Computed values

crystal; system; method; remark; result
near-interface H interstitial in the o-Hf0.5Zr0.5O2(100)/a-Al2O3 stack; 1.4 Å into the orthorhombic Hf0.5Zr0.5O2 from interface 1, bonded to 1 O + 1 Zr at charge +1, bonded to 2 Hf + 1 Zr at charge -2; TASK; "one site in one model; a metastable level in HSE06; the H stays a proton, with its electrons on the stack's own atoms; the same calculation in HSE06 missed its lab check"; "position of the +1/0 level above the valence-band top of orthorhombic Hf0.5Zr0.5O2 5.02 eV; position of the 0/-1 level above the valence-band top of orthorhombic Hf0.5Zr0.5O2 1.78 eV"
near-interface O interstitial in the o-Hf0.5Zr0.5O2(100)/a-SiO2 stack; 0.4 Å into the orthorhombic Hf0.5Zr0.5O2 from interface 1, bonded to 1 Hf + 2 O at charge +2, bonded to 1 Hf + 1 Si + 1 Zr at charge -2; HSE06; "one site in one model; its depth differs with its charge; this method missed its lab check"; "position of the +2/+1 level above the valence-band top of orthorhombic Hf0.5Zr0.5O2 1.34 eV; (+2/+1) transition level below the conduction band minimum of orthorhombic Hf0.5Zr0.5O2 4.22 eV; (+2/+1) charge transition level above the a-SiO2 VBM 1.91 eV; (+2/+1) charge transition level below the CBM of amorphous SiO2 5.56 eV"